DFT results

rev-vdW-DF2 gives SrI₂ (strontium iodide) [R3̄m, no. 166] a lowest ω_opt(Γ) (< 0 if imaginary) of 70.09 cm^-1, an average κL at 300 K of 0.955 W m-1 K-1, a κ_lat ⊥ c at 300 K of 1.194 W m-1 K-1, a c-axis lattice thermal conductivity at 300 K of 0.477 W m-1 K-1 and an isotopically pure lattice thermal conductivity κ_pure at 300 K, averaged over x, y and z of 0.955 W m-1 K-1.

PET-MAD-S 1.6 (machine-learned potential) predicts that In₃Al₂P₄Bi [R3m, no. 160] (remark: without LO-TO splitting) has a maximum zone-center phonon frequency (no LO-TO splitting) of 422 cm^-1.